[GGA-PBEsol] Ruddlesden-Popper Sr4Ti3O10 in which La occupies 1 of the Sr sites and Sc occupies 1 of the Ti sites in each 2-formula-unit cell, lowest arrangement found, stress-free, space group P1, the ideal Ruddlesden-Popper cell's axes a ≤ b (remark: not checked against measurements; the Ruddlesden-Popper cell can't hold tilts that may lower it): unit cell parameter a = 3.905 Å, lattice constant b = 3.913 Å, lattice constant c = 28.180 Å, V/f.u. = 215.28 Å³, average cation–anion–cation bond angle between linked octahedra = 168.0 °, maximum deviation of the cell angles from 90° = 0.3 °
[HSE] Ga-substituted polar orthorhombic Hf0.25Zr0.75O2 with Ga on 12.5% of cation sites and 3.12% of the O sites vacant to compensate it, stress-free, one quasi-random Zr21Hf7Ga4O62 cell (remark: not checked against measurements; the polar phase is strongly distorted): a lattice parameter = 5.270 Å, b = 5.030 Å, c = 5.075 Å
[DFT-LDA] zinc blende AlN with Ga on 4.17% of the cation sites and La on 4.17% of the cation sites, stress-free, one quasi-random Al44Ga2La2N48 cell (remark: not checked against measurements): a lattice parameter = 4.394 Å
[r2SCAN+rVV10] layered hexagonal (held flat) Zn0.67Mg0.33O with Be on 4.17% of the cation sites, stress-free, one quasi-random Zn30Mg16Be2O48 cell (remark: not checked against measurements): a lattice parameter = 3.404 Å, c = 4.360 Å
[r2SCAN+rVV10] wurtzite Zn0.67Mg0.33O:Ti with 4.17% cation-site substitution and 4.17% of cation sites vacant for charge compensation, stress-free, one quasi-random Zn28Mg16Ti2O48 cell (remark: not checked against measurements): a lattice parameter = 3.279 Å, c = 4.974 Å
[r2SCAN+rVV10] Li-Sc co-doped h-BN-like ZnO (16.7% Li, 16.7% Sc of cation sites), constrained to be planar, stress-free, one quasi-random Zn32Li8Sc8O48 cell (remark: not checked against measurements): a lattice parameter = 3.453 Å, c = 4.391 Å
[GGA-PBEsol] cubic rocksalt (B1) AlN with boron and lutetium substituting 4.17% and 4.17% of the cations, respectively, stress-free, one quasi-random Al44B2Lu2N48 cell (remark: not checked against measurements): a lattice parameter = 4.090 Å
[r²SCAN] layered hexagonal (held flat) GaN with Zn on 16.7% of the cation sites and Zr on 16.7% of the cation sites, clamped to the wurtzite phase's (0001) plane at 0% biaxial strain, one quasi-random Ga32Zn8Zr8N48 cell (remark: not checked against measurements): a lattice parameter = 3.274 Å, c = 5.056 Å
[r2SCAN+rVV10] Mg-substituted polar orthorhombic Hf0.25Zr0.75O2 with Mg on 6.25% of cation sites and 3.12% of the O sites vacant to compensate it, stress-free, one quasi-random Zr23Hf7Mg2O62 cell (remark: not checked against measurements): a lattice parameter = 5.228 Å, b = 5.056 Å, c = 5.089 Å
[DFT-LDA] perovskite BaZrO3 supercell of 8 formula units with 1 Zr replaced by Al and another 1 by Ta, lowest arrangement found, stress-free, space group P4/m, pseudocubic axes a ≤ b ≤ c (remark: not checked against measurements; its symmetry isn't settled): unit cell parameter a = 4.100 Å, lattice constant b = 4.100 Å, lattice constant c = 4.105 Å, V/f.u. = 69.00 Å³, average cation–anion–cation bond angle between linked octahedra = 177.2 °
[DFT-LDA] polar orthorhombic (Pca21) HfO2 with Y on 3.12% of the cation sites and H on 1.56% of the anion sites, stress-free, one quasi-random Hf31YO63H cell (remark: not checked against measurements): a lattice parameter = 5.185 Å, b = 4.985 Å, c = 5.007 Å
[GGA-PBEsol] zinc-doped zinc blende BeO, 16.7 at.% on the cation sublattice, stress-free, one quasi-random Be40Zn8O48 cell (remark: not checked against measurements): a lattice parameter = 3.925 Å
[DFT-LDA] layered hexagonal (held flat) AlN with Li on 12.5% of the cation sites and Si on 25% of the cation sites, stress-free, one quasi-random Al30Si12Li6N48 cell (remark: not checked against measurements): a lattice parameter = 3.271 Å, c = 4.023 Å
[GGA-PBEsol] perovskite BaTiO3 with 2 Ba replaced by Sr and 2 Ti by Hf in a supercell of 8 formula units, one quasi-random cell, stress-free, space group Cm, pseudocubic axes a ≤ b ≤ c (remark: not checked against measurements): unit cell parameter a = 3.997 Å, lattice constant b = 3.997 Å, lattice constant c = 4.074 Å, V/f.u. = 65.07 Å³, average cation–anion–cation bond angle between linked octahedra = 172.9 °, maximum deviation of the cell angles from 90° = 0.2 °
[r2SCAN+rVV10] layered hexagonal Al0.67Sc0.33N (layers constrained to be planar) co-doped with 2.08% Hf on the cation sublattice and 2.08% C on the anion sublattice, stress-free, one quasi-random Al31Sc16HfCN47 cell (remark: not checked against measurements): a lattice parameter = 3.440 Å, c = 4.304 Å
[DFT-LDA] Ca-Si co-doped h-BN-like Al0.67Sc0.33N (2.08% Ca, 2.08% Si of cation sites), constrained to be planar, stress-free, one quasi-random Al30Sc16SiCaN48 cell (remark: not checked against measurements): a lattice parameter = 3.422 Å, c = 4.229 Å
[GGA-PBEsol] Mg-Hf co-doped h-BN-like AlN (16.7% Mg, 16.7% Hf of cation sites), constrained to be planar, clamped to the wurtzite phase's (0001) plane at +3% biaxial strain, one quasi-random Al32Mg8Hf8N48 cell (remark: not checked against measurements): a lattice parameter = 3.341 Å, c = 4.367 Å
[GGA-PBEsol] polar orthorhombic (Pca21) HfO2 with Ba on 6.25% of the cation sites and W on 6.25% of the cation sites, stress-free, one quasi-random Hf28Ba2W2O64 cell (remark: not checked against measurements): a lattice parameter = 5.262 Å, b = 5.077 Å, c = 5.099 Å
[r²SCAN] rock salt AlN with Ga on 16.7% of the cation sites and Gd on 16.7% of the cation sites, stress-free, one quasi-random Al32Ga8Gd8N48 cell (remark: not checked against measurements): a lattice parameter = 4.316 Å
[GGA-PBEsol] anatase TiO2 with 2 Ti replaced by W and 1 Ti vacancy per 16 f.u., lowest arrangement found, stress-free, space group C2, the ideal anatase cell's axes a ≤ b (remark: not checked against measurements): unit cell parameter a = 3.796 Å, lattice constant b = 3.796 Å, lattice constant c = 9.458 Å, V/f.u. = 34.08 Å³, maximum deviation of the cell angles from 90° = 0.2 °
[DFT-LDA] perovskite SrHfO3 with 2 Nd for Sr and 1 Sr vacancy in 8 formula units, lowest arrangement found, stress-free, space group Pm, pseudocubic axes a ≤ b ≤ c (remark: not checked against measurements): unit cell parameter a = 4.002 Å, lattice constant b = 4.021 Å, lattice constant c = 4.036 Å, V/f.u. = 64.94 Å³, average cation–anion–cation bond angle between linked octahedra = 154.0 °, maximum deviation of the cell angles from 90° = 0.7 °
[r2SCAN+rVV10] zinc blende AlN with C on 2.08% of the anion sites and O on 2.08% of the anion sites, stress-free, Al48CN46O cell (remark: not checked against measurements): a lattice parameter = 4.370 Å
[r2SCAN+rVV10] zinc-blende-type ZnO alloyed with Li and Al at cation fractions of 4.17% and 4.17%, respectively, stress-free, one quasi-random Zn44Li2Al2O48 cell (remark: not checked against measurements): a lattice parameter = 4.522 Å
[HSE] polar orthorhombic (Pca21) ZrO2 with Sc on 6.25% of the cation sites and Cl on 3.12% of the anion sites, stress-free, one quasi-random Zr30Sc2O62Cl2 cell (remark: not checked against measurements): a lattice parameter = 5.296 Å, b = 5.084 Å, c = 5.111 Å